First-principles data

orthorhombic AuCr2N in Pmmn | HSE12 (remark: not the ground state; doubtful) | calculated energy gap 0.00 eV
ZrW2CrN2 in P4mm | OFR2 | cell volume per atom 11.9 Å^3/atom
monoclinic C8H6O2 in P2_1/c | optB88-vdW | calculated minimum direct band gap 2.904 eV
cubic AlRu7 in Fm-3m | N12 | cell volume per atom 13.5 Å^3/atom
tetragonal GaH5Na2 in P4/mmm, using the Na2AlH5 cell parameters | N12 | harmonic mean of the directional hole effective masses 0.781 m_e
triclinic C28H24N2O4S4 in P-1, under 2 GPa pressure | HSEsol | calculated minimum direct band gap 1.746 eV
orthorhombic Ge2Ni4Si2Zr3 in Immm, (010)-plane biaxial strain: +2% | DFT (r2SCAN) | distance from Si to its farthest first-shell neighbor 2.381 Å | relative change in the (010) interplanar spacing -1.381 %
hexagonal AgBaBi in P6_3/mmc, (11-20)-plane biaxial strain: -3% | PBE0 (remark: doubtful: the k-points may have missed a band edge, or a crossing of bands) | calculated minimum direct band gap 0.530 eV
hexagonal Pb2Ta in P6_222 | DFT (PBEsol) | DOS near EF (about ±0.2 eV) 0.496 states/eV per atom
tetragonal Mg3MnN2O in P4/mmm | hybrid DFT (HSE06) | DOS near EF (about ±0.2 eV) 0.188 states/eV per atom | electron spin polarization in an energy window around EF 50.47 % | maximum atom-resolved spin moment 3.637 μB
orthorhombic PbSc in Pnma | DFT (r2SCAN) | DOS near EF (about ±0.2 eV) 0.610 states/eV per atom | G_Hill 25.20 GPa | Young's modulus (Voigt–Reuss–Hill average) 67.12 GPa | polycrystalline Poisson's ratio ν (Hill average) 0.332 | polycrystalline longitudinal elastic wave velocity vl 3.474 km/s | transverse elastic wave velocity in the polycrystal 1.743 km/s
tetragonal Al2CoCu2 in I4/mmm | DFT (PBEsol) | magnetic moment 0.31 μ_B/atom